We ran r2SCAN+U on Zn2CuSrF8 (Cmmm) and found that its local magnetic moment on Cu is 0.82 μ_B.

We ran r2SCAN meta-GGA on Ba3Pt2InO9 (P63/mmc) and found that its local magnetic moment on Pt is 0.14 μ_B.

We ran r2SCAN meta-GGA on Ir2Rh3Ni4 (C2/m) and found that its local magnetic moment on Ir is 0.33 μ_B.

We ran r2SCAN meta-GGA on K2MnCr2S6 (C2/m) and found that its local magnetic moment on Mn is 3.17 μ_B and its local magnetic moment on Cr is 2.77 μ_B.

We ran r2SCAN+U on CeYb(PO4)2 (C2) and found that its local magnetic moment on Ce is 0.79 μ_B and its local magnetic moment on Yb is -0.79 μ_B.

We ran r2SCAN+rVV10 on Sr2EuSe3 (P-3m1) and found that its local magnetic moment on Eu is 6.85 μ_B.

We ran r2SCAN meta-GGA on GaNi9Y2 (Cmmm) and found that its local magnetic moment on Y is -0.04 μ_B.

When NaCa2PuBr8 (P2/m) is calculated with r2SCAN+rVV10, the local magnetic moment on Pu is 4.80 μ_B.